DFT results

Crystal  Symmetry  System  Method  Vibrational energy ħω of F in the fixed host (lowest of three modes) [meV]  Vibrational energy ħω of F in the fixed host (middle of three modes) [meV]  Vibrational energy ħω of F in the fixed host (highest of three modes) [meV]
zirconium disilicide  Cmcm, No. 63  F interstitial defect, ground-state configuration, F adjacent to 1 Si and 1 Zr  r²SCAN  26  43  68